DFT results

amorphous phase of In-Ga-Zn-O with 5:1:3 cation stoichiometry, Zn atom (bonded to 4 O; to 5 O without the defect; 3.64 Å from the defect) at an O vacancy (charge +2; the missing O was bonded to 1 In, 1 Ga and 1 Zn; nearest metals Ga at 1.8 Å, Zn at 2.1 Å, In at 2.4 Å, Zn at 3.3 Å and In at 3.4 Å) by HSE06 on r2SCAN geometries (remark: such values missed their lab check; a learned potential made the glass) → quadrupole coupling C_Q of ⁶⁷Zn 25.8 MHz
bare Al(111) surface, band of the C-H stretch of CH bonded to two C (4 modes per cell) at the reacting site after the step RuCp2 → Ru(C5H5)* + C5H5*, cell area 1.1 nm² by rev-vdW-DF2 (remark: such values missed their lab check in r2SCAN+rVV10; the product may have lower forms) → harmonic wavenumber (intensity-weighted mean) 3117 cm-1